Calculated properties

Cu substituting for Al at the asymmetric 31° grain boundary (-5 -3 4)/(-3 2 1) in θ-CuAl2 (areal antisite concentration of 1.81 nm⁻², lowest-energy geometry obtained) was studied in PBEsol + Landauer transport (remark: the same calculation in r2SCAN missed its lab check on pure metals' clean boundaries; includes any change in the boundary's own structure), where its specific resistance added to the clean boundary's equals 0.053 fΩ m².
Within rev-vdW-DF2, the band of the rock of SiH2 bonded to two Si (mixed with the wag of H bonded to two Si; motion of the slab's own bonds; one mode per cell) at the reacting site after the step Si2H6(g) → Si2H5* + H* (at the two atoms of one dimer (bare Si and bare Si)) on clean, 2×1-reconstructed (001) face of silicon (2.4 nm² per periodic cell) (remark: the product may have lower forms) is found to have a harmonic wavenumber of 474 cm-1.
Within r2SCAN-D4//ωB97X-D3(BJ), the dissociation of gaseous InBr into In and Br atoms (remark: not checked against measurements) is found to have a bond dissociation energy at 0 K of 3.94 eV.
An O atom (bonded to 4 In; 2.57 Å from the defect) at an O vacancy holding two H (charge +2; as one H on metal and a hydroxyl; the missing O was bonded to 2 In and 1 Ga; nearest metals Ga at 1.7 Å, In at 2.0 Å, In at 2.3 Å, In at 3.6 Å and Zn at 4.6 Å) in low-density non-crystalline InGaZnO₄ (mass density 4.75 g/cm³) was studied in LAK on r2SCAN geometries (remark: such values missed their lab check; a learned potential made the glass), where its quadrupole coupling C_Q of ¹⁷O equals 2.20 MHz.
B2 ScCu in Pm-3m was studied in PBEsol (remark: not checked against measurements), where its electron-phonon coupling constant λ equals 0.419, its transport electron-phonon coupling constant λ_tr equals 0.524 and its logarithmic average phonon energy ω_log equals 11.3 meV.
Within optB88-vdW//rev-vdW-DF2, an adlayer of BH on Ni(111) (0.85 nm² cell) (remark: not checked against measurements; lies above a mixture of thinner and denser layers in rev-vdW-DF2) is found to have a mean formation energy per adsorbate (16.5 per nm², against BH3(g) and H2(g)) of -1.25 eV.
Within r2SCAN, an O atom (bonded to 4 In at 2.12 to 2.36 Å) in amorphous In-Zn oxide (In:Zn = 5:1) (defect-free, quenched sample 1) (remark: such values missed their lab check; a learned potential made the glass) is found to have a quadrupole coupling C_Q of ¹⁷O of 2.85 MHz and a field-gradient asymmetry η of 0.68.
Bis(tert-butylimido)bis(dimethylamido)molybdenum adsorbed on a full inhibitor layer of acetylacetone (enol) (bound by Hacac + OH* → C5H7O2* + H2O; 3.6 per nm²), less one molecule per cell, on OH-terminated amorphous Al₂O₃ (7.2 OH nm⁻²) (in-plane cell area 1.11 nm², pressure of the gas 10 Pa) was studied in transition-state theory on r2SCAN+rVV10 (remark: not checked against measurements; crowded by its periodic images; one patch of a glass that a learned potential made; the slab has a lower form; with estimated vibrations), where its log10 of the equilibrium fractional coverage by the intact molecule, ignoring reactions (250 °C) equals -6.3.
An In atom (with a share of the trapped electrons; neighbours O at 2.17, 2.19, 2.28, 2.28 and 2.41 Å; nearest metal Zn at 2.83 Å; 2.04 Å from the defect) at an O vacancy (charge 0; the missing O was bonded to 2 In and 3 Zn; nearest metals Zn at 2.0 Å, In at 2.0 Å, Zn at 2.1 Å, In at 2.2 Å and Zn at 2.5 Å) in amorphous In-Zn mixed oxide with a molar In-to-Zn ratio of 1:2 was studied in r2SCAN (remark: such values missed their lab check, which had only other elements; a learned potential made the glass; it may ionize in a larger cell), where its quadrupole coupling C_Q of ¹¹⁵In equals -190 MHz and its field-gradient asymmetry η equals 0.83.
Within scalar-relativistic MP2, an isolated neutral Be–Cd atom pair (lowest state found, head-on (180° c.m. scattering), c.m. energies) (remark: not checked against measurements; less sure, as one determinant describes the pair poorly) is found to have a distance of closest approach (at 1 eV) of 2.186 Å and a distance of closest approach (at 100 eV) of 0.792 Å.
Within rev-vdW-DF2, Si-terminated tetragonal WSi₂(112) with one W atom 1.2 Å below the surface replaced by Al is found to have a height of Al above the clean surface's top atoms of -1.12 Å, a displacement of Al from the lattice site of 0.09 Å, a distance from Al to the nearest Si of 2.62 Å, a Bader charge of Al of 1.69 e and a largest displacement of a host atom of 0.35 Å.
The reaction O-H* + SiH2(NEt2)2 → O-SiH2(NEt2)* + HNEt2 (SiH2(NEt2)2 = bis(diethylamino)silane) at a full inhibitor layer of (dimethylamino)trimethylsilane (bound by SiMe3(NMe2) + H* → SiC3H9* + C2H7N; 0.7 per nm²) on methylated amorphous SiO2 (a model of SiOCH), with 2.8 Si-CH3 and 1.4 OH per nm² (1.45 nm² cell, gas at 10 Pa) was studied in transition-state theory on r2SCAN+rVV10 (remark: not checked against measurements; a higher saddle may lie on the way; an unconfirmed saddle; one patch of a glass that a learned potential made; the by-product is still bonded; the slab may have a lower form; with estimated vibrations), where its log10 of the reverse rate constant in s⁻¹ (250 °C) equals 3.7.
Within r2SCAN, an H atom (neighbours In at 1.95 Å (which has 4 O), In at 1.96 Å (5 O); nearest O at 2.40 and 2.50 Å) at interstitial H (charge -1; as H on metal; nearest metals In at 2.0 Å, In at 2.0 Å, Zn at 2.8 Å, In at 2.9 Å and In at 3.8 Å) in amorphous In-Zn oxide (In:Zn = 1:1) (remark: such values missed their lab check, which had only other elements; a learned potential made the glass; usually not the lowest form at this charge; the sign means little, as η is near 1) is found to have a quadrupole coupling C_Q of ²H of -0.030 MHz and a field-gradient asymmetry η of 0.95.
The reaction MoO2Cl2 → MoO2Cl* + Cl* (dissociative adsorption) on bare amorphous HfO2 (1.19 nm² cell) was studied in rev-vdW-DF2//r2SCAN+rVV10 (remark: not checked against measurements; one patch of a glass that a learned potential made), where its reaction energy (from the separated reactants to the product) equals -2.44 eV and its reaction energy (from the separated reactants to the product, at the best site found) equals -3.29 eV.
scission of surface-bound Al(CH₂CHCH₂)I₂ into surface-bound AlI₂ and CH₂CHCH₂ on the Al/Co termination of CoAl(110) was studied in harmonic transition-state theory on optB88-vdW//rev-vdW-DF2 (remark: the same calculation in rev-vdW-DF2 missed its lab check on barriers; only an estimate, as no saddle converged), where its log10 of the reaction probability per collision from the gas (300 °C) equals 0.0.
Within r2SCAN+rVV10, GaN in the flat-layer P6_3/mmc-type hexagonal structure (planarity imposed), cation sites 6.25% occupied by Zr and 2.08% vacant for charge neutrality (stress-free, Ga₄₄Zr₃N₄₈ SQS supercell, one configuration) (remark: not checked against measurements) is found to have a lattice constant a of 3.323 Å and a lattice constant c of 4.741 Å.
Within r2SCAN+rVV10, Lu/Ta co-substituted Pca2₁ HfO₂ (Lu on 12.5% of cation sites, Ta on 12.5% of cation sites) (zero stress, single Hf₂₄Lu₄Ta₄O₆₄ SQS, single domain, axis 1 ∥ long axis, axis 3 ∥ P (fluorite reference)) (remark: not checked against measurements) is found to have a piezoelectric constant d33 of -2.2 pm/V, a piezoelectric constant d31 of -3.3 pm/V, a piezoelectric constant d32 of -1.7 pm/V, a piezoelectric constant d15 of -2.8 pm/V, a piezoelectric constant d24 of 7.2 pm/V and a piezoelectric constant d33,f of a clamped film (along c) of -3.67 pm/V.
Within PBEsol in Quantum ESPRESSO on r2SCAN+rVV10 geometries, a shorted capacitor of polar (Pca21) HfO2 (001) between Pt(111) electrodes (8 cation planes thick, fcc Pt strained to fit the film, abrupt single-domain model, polarization counted from cubic fluorite) (remark: not checked against measurements; the electrode is strained by up to 6.2%; an electrode reconstructed) is found to have an out-of-plane electric field in the film (negative if it opposes the polarization) of 1.4 MV/cm.
Within ωB97M-V//ωB97X-D3(BJ), the gas-phase dissociative ionization e⁻ + RhCp(C2H4) → RhCp⁺ + C2H4 + 2 e⁻ (remark: not checked against measurements) is found to have a thermochemical threshold energy at 0 K of 8.22 eV.
the reaction SiCl2F* → SiClF* + Cl* on Si-terminated TaSi2(10-12) was studied in rev-vdW-DF2 (remark: this method missed its lab check), where its activation barrier from the adsorbed reactant equals 0.17 eV.
Within r2SCAN+rVV10, Si dangling bond back-bonded to one Ge, one O and one Si near the interface of HfO₂/SiO₂ on Si₀.₇₅Ge₀.₂₅(001) pseudomorphically strained to Si (0.6 Å into the Si0.75Ge0.25 from interface 1, the upper (001) face of Si0.75Ge0.25 against SiO2, total charge 0, reaction: Si-H + H′2 → Si-H′ + HH′) (remark: one path at one site in one model; the same calculation in HSE06 missed its lab check) is found to have a reaction energy (final less initial state) of -0.35 eV.
a 5-layer stack of BN in Ab Bc Ab Ba Ac stacking (atomic planes listed from the bottom, A/B/C for anions and a/b/c for cations) was studied in optB86b-vdW (remark: not checked against measurements), where its lattice constant (fixed at the lone layer's) equals 2.510 Å, its interlayer binding energy (per interface) equals 25.51 meV/Å², its electrostatic potential step (vacuum above minus below) equals 139.0 mV and its out-of-plane 2D polarization (positive upward) equals 1.231 pC/m.
The reaction In* + SiF4(g) → [1 Si in In's place, with 1 F adsorbed]* + InF3(g) at a top In atom (originally bonded to 5 O) on adsorbate-free In₂O₃(111) (bixbyite) (1.78 nm² slab cell) was studied in RPBE//r2SCAN+rVV10 (remark: not checked against measurements), where its reaction energy of the conversion equals 2.16 eV.
Within LAK on r2SCAN geometries, an O atom (of a hydroxyl; neighbours Ga at 1.95 Å (which has 5 O), In at 2.09 Å (6 O), In at 2.49 Å (6 O); H at 0.971 Å; 0.97 Å from the defect) at interstitial H (charge +1; as a hydroxyl; nearest metals Ga at 2.5 Å, Ga at 2.6 Å, In at 2.7 Å, In at 3.0 Å and In at 3.0 Å) in amorphous In-Ga mixed oxide with a molar In-to-Ga ratio of 1:1 (remark: such values missed their lab check; a learned potential made the glass) is found to have a quadrupole coupling C_Q of ¹⁷O of -6.92 MHz and a field-gradient asymmetry η of 0.56.